DFT results

FeHf2V3 (R-3m) / DFT-r2SCAN / magnetic moment on the hafnium atom: 0.05 μB / magnetic moment on the vanadium atom: 0.52 μB / magnetic moment on the iron atom: -1.60 μB
CoF6Li4 (Cmcm) / r2SCAN+U / magnetic moment on the cobalt atom: 2.64 μB
Tl2U2SnTe6 (C2/m) / r2SCAN+rVV10 / magnetic moment on the uranium atom: 2.24 μB
Mn3O12Ra4Yb (R-3m) / r2SCAN+U / magnetic moment on the ytterbium atom: -1.04 μB